DFT results

When Ni2PtCu4Al3 intermetallic [P3m1] (pressure: 8 GPa) is calculated with r²SCAN, the average DOS within approximately ±0.2 eV of the Fermi level is 0.360 states/eV per atom.
When SnGe2SiTe8 [P-4] is calculated with HSE, the absorption edge at α = 10 μm⁻¹ is 1.547 eV, the optical reflectivity at a wavelength of 589 nm is 42.96 %, the index of refraction n for 589 nm light is 4.067, the extinction coefficient κ (λ = 589 nm) is 1.687, the index of refraction n for 193 nm light is 1.427 and the extinction coefficient κ (λ = 193 nm) is 2.087.